Calculated properties

With PBEsol ΔSCF on r2SCAN+rVV10 geometries, we obtain for a Cl atom (bonded to Hf, and to Zn of the surface; one of 4 alike) of intact adsorbed HfCl4 on clean wurtzite ZnO(10-10) (adsorption density 0.75 nm⁻²) (remark: not checked against measurements) a Cl 2p3/2 binding energy minus that of Cl bonded to Hf in gaseous HfCl4 of -1.84 eV.

With HSE06 ΔSCF on r2SCAN+rVV10 geometries, we obtain for a Cl atom (bonded to Ta; accepting an H bond from O; one of 3 alike) of intact adsorbed TaCl5 on amorphous HfO2 surface with OH at an areal density of 6.7 nm⁻² (adsorption density 0.84 nm⁻²) (remark: not checked against measurements; one small patch, and a learned potential made the glass; a bond of the surface opens) a Cl 2p3/2 BE shift from the 5-atom average of Cl bonded to Ta in gas-phase TaCl5 of -2.96 eV.

With r2SCAN ΔSCF on r2SCAN+rVV10 geometries, we obtain for a Cl atom (in Cl3Ti; bonded to Ti; one of 3 alike) of the adsorbed product of the step O-H* + TiCl4 → O-TiCl3* + HCl on amorphous Al2O3 surface with OH at an areal density of 7.2 nm⁻² (adsorption density 0.90 nm⁻²) (remark: not checked against measurements; one small patch, and a learned potential made the glass; the surface is metastable, as it has a lower form; the product may have lower forms) a Cl 2p3/2 binding energy minus that of Cl bonded to Ti in gaseous TiCl4 of -1.84 eV, a Cl 2p3/2 BE shift, initial-state part (reference: Cl bonded to Ti in gas-phase TiCl4) of -1.13 eV and an electronic relaxation part of the chlorine 2p3/2 XPS shift, referenced to Cl attached to Ti in TiCl4 vapour of -0.71 eV.

With HSE06 ΔSCF on r2SCAN+rVV10 geometries, we obtain for a Cl atom (bonded to Mo, and to Zr of the surface; Cl-Mo 2.70 Å, Cl-surface Zr 2.56 Å) of intact adsorbed MoOCl4 on bare monoclinic ZrO2(-111) (coverage 0.75 per nm²) (remark: not checked against measurements; partly dissociated, with a bond stretched by over 18%) a Cl 2p3/2 binding energy minus that of Cl bonded to Mo in gaseous MoOCl4 of -2.54 eV.

Calculations on a Cl atom (in ClH2Si; bonded to Si; accepting 2 H bonds from N) of the adsorbed product of the step N-H* + SiH2Cl2 → N-SiH2Cl* + HCl on TiN(111) with a complete NH monolayer at the would-be N positions (adsorption density 1.08 nm⁻²) with r2SCAN ΔSCF on r2SCAN+rVV10 geometries (remark: not checked against measurements; an idealized termination; the product may have lower forms; the hole is probably overscreened in this small cell) yield a ΔBE(Cl 2p3/2) vs. Cl bonded to Si in SiH2Cl2(g) (adsorbate-free surface work function Φ added) of -3.62 eV and an electronic relaxation part of the work-function-corrected chlorine 2p3/2 XPS shift vs. Cl attached to Si in SiH2Cl2 vapour (Φ of the adsorbate-free surface added) of -1.94 eV.

With HSE06 ΔSCF on r2SCAN+rVV10 geometries, we obtain for a Cl atom (bonded to Ta; accepting an H bond from N; one of 5 alike) of intact adsorbed TaCl5 on amorphous Si3N4 surface with 4.3 NH2 and 4.3 NH groups per nm² (adsorption density 0.86 nm⁻²) (remark: not checked against measurements; one small patch, and a learned potential made the glass; the surface is metastable, as it has a lower form; a bond of the surface opens) a Cl 2p3/2 BE shift from the 5-atom average of Cl bonded to Ta in gas-phase TaCl5 of -3.42 eV.